Computed values

At the DFT (PBEsol) level, the (1 0 0) PtNiGe2 surface [Pmn21] (5.4 Å film) shows a surface energy γ of 1.5 J m⁻².

According to DFT (PBEsol), the (11-20) Zr2Co2PSb surface [R3m] (6.3 Å film) (remark: doubtful: it includes the strain energy of another functional's geometry) has a surface energy γ of 2.1 J m⁻².

According to DFT (PBE), the (10-11) rhombohedral Al4C3 surface (8.7 Å film) has a nearest-neighbor distance averaged over all atoms of 1.957 angstrom, a separation of the film's two opposite outermost atomic planes of 6.995 angstrom and a separation of the closest pair of atoms of 1.889 angstrom.

At the HSE06@PBE level, a neutral O monovacancy in SiO2 [I41/amd] (30-atom cell) shows a calculated widest DOS gap near the Fermi level EF of 4.663 eV and a calculated occupied-unoccupied gap of 4.663 eV. In the lab, undoped SiO2 (phase not stated) shows a band gap of 9.0 eV (indirect).